DFT results

PBEsol run on monoclinic GaAl3N4 in Pm, Sc_Al (site 2 of 6), sublattice concentration 1/12 finished: ΔE_sub = 0.1 eV
PBE run on hexagonal WSSe in P-6m2, Bi_Se, sublattice concentration 1/8 (remark: doubtful: it includes the strain energy of another functional's geometry) finished: ΔE_sub = 2.4 eV
PBEsol run on trigonal SnGe3 in P3m1, Ga_Ge (next to 4 Ge), sublattice concentration 1/27 finished: ΔE_sub = -0.2 eV
SevenNet-l3i5 (machine-learned potential) run on tungsten telluride, I_Te in a sheet, sublattice concentration 1/24 finished: ΔE_sub = 0.0 eV
LDA run on orthorhombic RuIr2NiSi8 in Cmmm, Zn_Ir, sublattice concentration 1/4 (remark: doubtful: it includes the strain energy of another functional's geometry) finished: ΔE_sub = 2.3 eV
r2SCAN+rVV10 run on trigonal WMoS4 in P-3m1, P_S (site 3 of 4), sublattice concentration 1/32 finished: ΔE_sub = 2.0 eV
PET-MAD-S 1.6 (machine-learned potential) run on TiAl3C3 in P63/mmc, As substituting for C (3-fold site), 1 in 18 finished: ΔE_sub = 0.8 eV
PET-MAD-S 1.6 (machine-learned potential) run on tetragonal RuNiSi2 in P4/mmm, Pd_Ru, sublattice concentration 1/8 finished: ΔE_sub = 1.5 eV
r2SCAN run on trigonal WNbS2Se2 in P3m1, P_Se (next to 3 Nb), sublattice concentration 1/8 (remark: doubtful: it includes the strain energy of another functional's geometry) finished: ΔE_sub = 1.7 eV
r2SCAN+D3(BJ)-ATM run on tetragonal Hf2ZrTiO8 in P-42m, La_Zr, sublattice concentration 1/4 (remark: doubtful) finished: ΔE_sub = 3.3 eV
PBEsol run on trigonal Hf5NbC6 in P-3m1, W_Nb, sublattice concentration 1/4 finished: ΔE_sub = 1.3 eV
PET-OMat-S+D3(BJ) (machine-learned potential) run on trigonal ZrTiS3Se in P3m1, I_Se, sublattice concentration 1/4 finished: ΔE_sub = -0.3 eV
r2SCAN run on tetragonal PdGa5 in I4/mcm, Pb_Ga (2-fold site), sublattice concentration 1/20 finished: ΔE_sub = 1.4 eV
PBEsol run on monoclinic TaNb3Se8 in P2/m, niobium-site vanadium (site 1 of 2), sublattice concentration 1/6 finished: ΔE_sub = 0.3 eV
PBE run on C54 titanium disilicide in Fddd, W_Ti, sublattice concentration 1/12 finished: ΔE_sub = 0.6 eV
PBEsol run on monoclinic In5P3As2 in Cm, Sn_In (site 3 of 3), sublattice concentration 1/15 (remark: doubtful) finished: ΔE_sub = 0.9 eV
PBEsol run on t-zirconium oxide, Nb_Zr, sublattice concentration 1/8 (remark: doubtful: it includes the strain energy of another functional's geometry) finished: ΔE_sub = 3.4 eV
SevenNet-l3i5 (machine-learned potential) run on rhombohedral CoNiSi4 in R-3m, Pt_Ni, sublattice concentration 1/4 finished: ΔE_sub = -0.1 eV
LDA run on trigonal Cd2Cl3Br in P3m1, O_Br, sublattice concentration 1/4 (remark: doubtful: it includes the strain energy of another functional's geometry) finished: ΔE_sub = 1.9 eV
PBE+D3(BJ) run on cubic SnOS in P213, F_O, sublattice concentration 1/16 (remark: doubtful: it includes the strain energy of another functional's geometry) finished: ΔE_sub = -0.8 eV
PBE+D3(BJ) run on rhombohedral Sb2STe2 in R3m, Se_S, sublattice concentration 1/7 finished: ΔE_sub = 0.1 eV
r2SCAN+D4 run on tetragonal Cu2CdSiSe4 in I-4, Bi_Cd, sublattice concentration 1/4 (remark: doubtful: it includes the strain energy of another functional's geometry) finished: ΔE_sub = 2.8 eV
PBE run on rhombohedral HfSn3S8 in R-3m, In_Sn, sublattice concentration 1/6 finished: ΔE_sub = 0.6 eV
PBEsol run on triclinic In3GaAl2N6 in P1, P_N (site 2 of 6), sublattice concentration 1/12 (remark: doubtful: it relaxed to a cell whose proportions differ from the given one's by over 8%) finished: ΔE_sub = 2.5 eV